First-principles data

crystal  space group  theory  volume [Å³ per atom]
Ga4Cu9Ca  #140  r2SCAN  14.1